Simulation summary

WNi3 (space group I4/mmm)
functional: MEAM (force field)
elastic modulus C44: 143.9 GPa
ν_VRH: 0.364
polycrystalline longitudinal sound velocity: 5.933 km/s
isotropic aggregate VS: 2.743 km/s
Debye temperature (elastic): 403.8 K

Ga2S2Te (space group I4_1md)
functional: DFT-PBEsol
elastic modulus C44: 21.44 GPa
ν_VRH: 0.209
polycrystalline longitudinal sound velocity: 3.519 km/s
isotropic aggregate VS: 2.133 km/s
Debye temperature (elastic): 239.7 K